Cr$_{5}$MnRh$_{6}$ [Cmmm]
functional: r2SCAN
states at the Fermi level per eV per atom of its element (Cr 3d): 0.89
states at the Fermi level per eV per atom of its element (Mn 3d): 0.47
states at the Fermi level per eV per atom of its element (Rh 4d): 0.70

FeB-type YCu [Pnma]
functional: r2SCAN
states at the Fermi level per eV per atom of its element (Y 4d): 0.81
states at the Fermi level per eV per atom of its element (Cu 3d): 0.061

Sc$_{3}$Ni$_{2}$Ir [P$\bar{3}$m1]
functional: r2SCAN
states at the Fermi level per eV per atom of its element (Sc 3d): 0.42
states at the Fermi level per eV per atom of its element (Ni 3d): 0.52
states at the Fermi level per eV per atom of its element (Ir 5d): 0.27

La$_{6}$Ag$_{3}$Zn [P2$_{1}$/m]
functional: r2SCAN
states at the Fermi level per eV per atom of its element (La 5d): 1.15
states at the Fermi level per eV per atom of its element (La 4f): 0.13
states at the Fermi level per eV per atom of its element (Ag 4d): 0.060
states at the Fermi level per eV per atom of its element (Zn 3d): 0.016

Er2Pd2Pb [P4/mbm]
functional: r2SCAN
states at the Fermi level per eV per atom of its element (Er 5d): 0.70
states at the Fermi level per eV per atom of its element (Pd 4d): 0.14
states at the Fermi level per eV per atom of its element (Pb 6s): 0.030
states at the Fermi level per eV per atom of its element (Pb 6p): 0.43

YNbB$_{4}$ [P6/mmm]
functional: r2SCAN
states at the Fermi level per eV per atom of its element (Y 4d): 0.24
states at the Fermi level per eV per atom of its element (Nb 4d): 0.45
states at the Fermi level per eV per atom of its element (B 2p): 0.063

SrMgAl2Sn [Imm2]
functional: r2SCAN
states at the Fermi level per eV per atom of its element (Sr 4d): 0.28
states at the Fermi level per eV per atom of its element (Al 3p): 0.25
states at the Fermi level per eV per atom of its element (Sn 5s): 0.085
states at the Fermi level per eV per atom of its element (Sn 5p): 0.21

RuZn$_{2}$Si [P6$_{3}$/mmc]
functional: r2SCAN
states at the Fermi level per eV per atom of its element (Ru 4d): 0.63
states at the Fermi level per eV per atom of its element (Zn 3d): 0.011
states at the Fermi level per eV per atom of its element (Si 3p): 0.37

ZrTi3Pd2 [P4mm]
functional: r2SCAN
states at the Fermi level per eV per atom of its element (Zr 4d): 0.69
states at the Fermi level per eV per atom of its element (Ti 3d): 0.78
states at the Fermi level per eV per atom of its element (Pd 4d): 0.28

Ti$_{5}$Fe$_{6}$Al [Immm]
functional: r2SCAN
states at the Fermi level per eV per atom of its element (Ti 3d): 0.12
states at the Fermi level per eV per atom of its element (Fe 3d): 0.23
states at the Fermi level per eV per atom of its element (Al 3p): 0.23

Sm$_{2}$Co$_{5}$Ga$_{2}$ [R$\bar{3}$m]
functional: r2SCAN
states at the Fermi level per eV per atom of its element (Sm 5d): 0.36
states at the Fermi level per eV per atom of its element (Co 3d): 0.67
states at the Fermi level per eV per atom of its element (Ga 4s): 0.030
states at the Fermi level per eV per atom of its element (Ga 4p): 0.19

Ag$_{2}$NiPdO$_{4}$ [P2/m]
functional: r²SCAN+U
states at the Fermi level per eV per atom of its element (Ag 4d): 0.011
states at the Fermi level per eV per atom of its element (Ni 3d): 0.011
states at the Fermi level per eV per atom of its element (Pd 4d): 0.041
states at the Fermi level per eV per atom of its element (O 2p): 0.018

AgMnF5 [P-1]
functional: r²SCAN+U
states at the Fermi level per eV per atom of its element (Ag 4d): 0.91
states at the Fermi level per eV per atom of its element (Mn 3d): 0.16
states at the Fermi level per eV per atom of its element (F 2p): 0.078

Y8Ge3TeSe4 [R-3m]
functional: r²SCAN+rVV10
states at the Fermi level per eV per atom of its element (Y 4d): 0.35
states at the Fermi level per eV per atom of its element (Ge 4s): 0.001
states at the Fermi level per eV per atom of its element (Ge 4p): 0.094
states at the Fermi level per eV per atom of its element (Te 5s): 0.002
states at the Fermi level per eV per atom of its element (Te 5p): 0.055
states at the Fermi level per eV per atom of its element (Se 4p): 0.049

ZrCoCuSi$_{2}$ [I$\bar{4}$m2]
functional: r2SCAN
states at the Fermi level per eV per atom of its element (Zr 4d): 0.46
states at the Fermi level per eV per atom of its element (Co 3d): 0.64
states at the Fermi level per eV per atom of its element (Cu 3d): 0.090
states at the Fermi level per eV per atom of its element (Si 3p): 0.063

Cu3GaGe [Pmmn]
functional: r2SCAN
states at the Fermi level per eV per atom of its element (Cu 3d): 0.091
states at the Fermi level per eV per atom of its element (Ga 4s): 0.11
states at the Fermi level per eV per atom of its element (Ga 4p): 0.33
states at the Fermi level per eV per atom of its element (Ge 4s): 0.097
states at the Fermi level per eV per atom of its element (Ge 4p): 0.34